Crystal; Symmetry; Method; Remark; Result
Pb2La4ICl2; P-3m1; rev-vdW-DF2; -; ΔHf -1.31 eV atom⁻¹
MgCoF6; R-3; Boltzmann equation in r2SCAN; without scattering by spins; "r2SCAN anisotropy ratio (max/min) of the lattice thermal conductivity κL at 300 K 1.38; smallest principal value of the lattice thermal conductivity tensor at 300 K calculated with the r²SCAN functional 4.84 W/(m·K); BTE-calculated mean phonon thermal conductivity κph at 300 K using the r²SCAN functional 5.44 W/(m·K)"
Ca3Bi2Ge3O12; Ia-3d; Boltzmann equation in r2SCAN; -; "coherence fraction κC/(κP + κC) at 300 K from r2SCAN BTE calculations 52.72 %; anisotropy factor κ_lat(max)/κ_lat(min) at T = 300 K from the BTE with the r2SCAN meta-GGA 1.00; κ_lat along the lowest-conductivity axis (T = 300 K, BTE, r²SCAN) 1.59 W/(m·K); mean phonon Γ/ω (r2SCAN, 300 K) 4.6 %; BTE-calculated mean phonon thermal conductivity κph at 300 K using the r²SCAN functional 1.59 W/(m·K)"
Zr2TiN; P63/mmc; G0W0 from r2SCAN; -; "hot-electron lifetime at 2 eV (G0W0) 3.0 fs; electron IMFP at 2 eV (G0W0) 1.0 nm; electron IMFP at 5 eV (G0W0) 0.47 nm; hot-hole lifetime at 2 eV (G0W0) 1.9 fs; hot-hole inelastic mean free path λh at 2 eV from one-shot GW 0.5 nm"